Computed values

Calculations on Fe6PtPd (Fm-3m, no. 225) with MACE-MPA-0 (machine-learned potential) yield a VRH shear modulus G of 44.05 GPa, a polycrystalline Young's modulus (Hill) of 120.7 GPa, an elastic constant C11 of 175.8 GPa, an elastic constant C12 of 145.2 GPa, an elastic constant C44 of 86.21 GPa and a ν (Hill average) of 0.370. With DFT-HSE06, we obtain for MgHgMn2Te4 (R3m, no. 160) (remark: not the ground state) a VRH shear modulus G of 13.77 GPa, a polycrystalline Young's modulus (Hill) of 37.03 GPa, an elastic constant C11 of 62.88 GPa, an elastic constant C12 of 31.30 GPa, an elastic constant C13 of 26.46 GPa and an elastic constant C33 of 62.45 GPa. Calculations on TaNb2W4Ru (R-3m) with MACE-MPA-0 (machine-learned potential) yield a VRH shear modulus G of 97.59 GPa, a polycrystalline Young's modulus (Hill) of 262.4 GPa, an elastic constant C11 of 405.4 GPa, an elastic constant C12 of 211.8 GPa, an elastic constant C13 of 220.4 GPa and an elastic constant C33 of 412.1 GPa. With PET-OMat-S (machine-learned potential), we obtain for InTaNi2 (P4/mmm, no. 123) a VRH shear modulus G of 51.26 GPa, a polycrystalline Young's modulus (Hill) of 137.3 GPa, an elastic constant C11 of 201.7 GPa, an elastic constant C12 of 136.8 GPa, an elastic constant C13 of 90.47 GPa and an elastic constant C33 of 238.3 GPa.